First-principles data

Formula & Symmetry & Case & Theory & Remark & Result \\
\hline
Th6Ni5Bi5Sb3 & R3m & - & DFT (r2SCAN) & - & density 9.35 g/cm³; energy above competing phases 285 meV/atom; cohesive energy 4.66 eV/atom; states at Fermi level 0.30 per eV per atom \\
hexagonal K3CoO3I & P6_3/m, No. 176 & - & r2SCAN+U+rVV10 & the magnetic order is undecided & largest atomic moment 0.99 μB; magnetisation 0.06 T; lead of parallel spins over the best other order 0.0 meV per magnetic atom \\
hexagonal SrVTe3 & P6_3/mmc, No. 194 & - & DFT (PBE) & - & largest atomic moment 1.59 μB; magnetisation 0.09 T; size of the spin polarisation at Fermi level 30 %; lead of parallel spins over the best other order 41 meV per magnetic atom \\
NiFeO2F & P-1 & - & r2SCAN+rVV10 & - & density 5.36 g/cm³; energy above competing phases 82 meV/atom; cohesive energy 5.02 eV/atom \\
hexagonal ordered Na2.5Li0.5Sb & P-6m2, No. 187 & gap: HSE06, wavelength: 808, thickness: 500 & an independent-particle absorption spectrum (r2SCAN, shifted to HSE06's gap) & - & computed height of the onset of absorption above the band gap 0.11 eV; refractive index at 808 nm 3.06; birefringence at 808 nm 0.168 \\
trigonal RbIrF7 & P312, No. 149 & - & DFT (r2SCAN) & - & energy of formation -1.90 eV/atom \\
monoclinic AuTeI3 & C2/m, No. 12 & - & hybrid DFT (HSE06) & - & computed band gap 1.67 eV \\
tetragonal ordered NaMg0.5Zn0.5P & P-4m2, No. 115 & - & HSEsol & - & computed least direct gap 1.92 eV; density 2.81 g/cm³; energy above competing phases -6 meV/atom \\